DFT results

| Compound | System | Method | Remark | Carbon Bader charge [e] |
|---|---|---|---|---|
| C replacing N in the TiN(001) / a-Al2O3 / TiN(001) stack with 5.2 O atoms per nm² in excess | in the interfacial atomic layer of the electrode at interface 1, 5 Ti nearest neighbours, areal density 8.6×10¹³ cm⁻² | hybrid DFT (HSE06) | one site in one model | -1.79 |